{"compound": "ZrNb2VN4", "space_group": "P2/m", "system": "no spin", "method": "AM05", "density of states within about 0.4 eV of the Fermi level [states/eV per atom]": 0.591}
{"compound": "Sc₇Ni₂Te₂", "space_group": "Imm2", "system": "+3% [100] uniaxial strain", "method": "PBEsol", "density of states within about 0.4 eV of the Fermi level [states/eV per atom]": 0.984, "energy relative to the unstrained cell [meV/atom]": 5.178, "uniaxial stress, positive in tension [GPa]": 2.567}
{"compound": "Co₇Ni₅", "space_group": "Pmm2", "method": "N12", "density of states within about 0.4 eV of the Fermi level [states/eV per atom]": 1.223, "spin polarisation near the Fermi level [%]": -62.80, "largest spin moment on one atom [μB]": 1.574}
{"compound": "V2WN3", "space_group": "P3", "system": "+2% biaxial strain in the (0001) plane, other dimensions held", "method": "PBEsol", "density of states within about 0.4 eV of the Fermi level [states/eV per atom]": 0.652, "energy relative to the unstrained cell [meV/atom]": 17.31, "mean in-plane stress, positive in tension [GPa]": 13.96}
{"compound": "ScNi₄As₂", "space_group": "P4₂/mnm", "method": "LDA", "density of states within about 0.4 eV of the Fermi level [states/eV per atom]": 0.753}
{"compound": "Ca₂In", "space_group": "Pnma", "method": "LDA", "density of states within about 0.4 eV of the Fermi level [states/eV per atom]": 0.800}
{"compound": "C14 TiCr₂", "system": "(0001) plane strained biaxially by -2%", "method": "WC", "density of states within about 0.4 eV of the Fermi level [states/eV per atom]": 0.795}
{"compound": "Ta7NbC4", "space_group": "Pm", "method": "SCAN", "density of states within about 0.4 eV of the Fermi level [states/eV per atom]": 0.244}